Computed values

As$_{8}$InSi$_{24}$ (space group P$\bar{3}$m1) was studied in r²SCAN, where its compression modulus equals 33 GPa.
Within r2SCAN+rVV10, S$_{6}$Ta$_{3}$Ti (space group P6$_{3}$/mcm) is found to have a compression modulus of 109 GPa.
CsS$_{6}$Sc$_{3}$Zr (space group P2$_{1}$/m) was studied in r²SCAN, where its compression modulus equals 43 GPa.
Cs$_{3}$N$_{8}$O$_{8}$Sc$_{8}$Zr$_{4}$ (space group Cm) was studied in r2SCAN+rVV10, where its compression modulus equals 130 GPa.